Simulation summary

## N8 Nb4 Ta3 Zr1 [P3m1], under 12 GPa pressure
r²SCAN results
average DOS within approximately ±0.4 eV of the Fermi level: 0.209 states/eV per atom

## S1 Se1 Zr1 [P3̄m1]
LDA results
average DOS within approximately ±0.4 eV of the Fermi level: 0.449 states/eV per atom

## Ga4 Ge1 Te7 [P3̄m1]
r2SCAN+rVV10 results
average DOS within approximately ±0.4 eV of the Fermi level: 0.367 states/eV per atom

## Al12 Sc1 Zr3 [P4mm]
r²SCAN results
average DOS within approximately ±0.4 eV of the Fermi level: 0.262 states/eV per atom

## Co1 Ni1 Si4 [R3̄m], -1.6% uniaxial deformation along [0001]
r²SCAN results
average DOS within approximately ±0.4 eV of the Fermi level: 0.186 states/eV per atom

## Ru5Si3 [Pbam]
rSCAN results
average DOS within approximately ±0.4 eV of the Fermi level: 0.658 states/eV per atom

## Nb2 O8 Ti1 V1 [Cm], +0.75% uniaxial deformation along [001]
LDA results
average DOS within approximately ±0.4 eV of the Fermi level: 0.442 states/eV per atom
spin polarisation in the vicinity of the Fermi level: 46.26 %
largest single-site spin moment (m_max): 1.227 μ_B
strain-induced change in total energy: 0.365 meV per atom
stress along the uniaxial loading direction (positive for tension): 1.339 GPa

## Au2 Cu1 Sn3 [C2/m], +1.5% (001) biaxial strain
GGA-PBE results
average DOS within approximately ±0.4 eV of the Fermi level: 0.389 states/eV per atom
strain-induced change in total energy: 2.851 meV per atom
mean biaxial stress (tension positive): 1.520 GPa

## Fe1 Mn2 Ni9 [P4/mmm]
GGA-PBE results
average DOS within approximately ±0.4 eV of the Fermi level: 0.863 states/eV per atom
spin polarisation in the vicinity of the Fermi level: -20.98 %
largest single-site spin moment (m_max): 3.267 μ_B

## stage-2 LiC₁₂
r²SCAN results
average DOS within approximately ±0.4 eV of the Fermi level: 0.121 states/eV per atom

## Ge7 Zr10 [P3̄1m], same cell size and shape as Zr₁₀Sn₇
GGA-PBEsol results
average DOS within approximately ±0.4 eV of the Fermi level: 0.659 states/eV per atom

## Ge2GaSb3Se8 [C222]
SCAN results
average DOS within approximately ±0.4 eV of the Fermi level: 0.306 states/eV per atom